Task: estimate the DFT (PBEsol) result for Cu substituting for Si at the (110) twin boundary in MnP-type NiSi (one solute atom per 0.68 nm²) (remark: not checked against measurements).
Answer: ΔE_seg for the lowest-energy segregation site, bulk NiSi substitutional reference (negative = attractive) -0.66 eV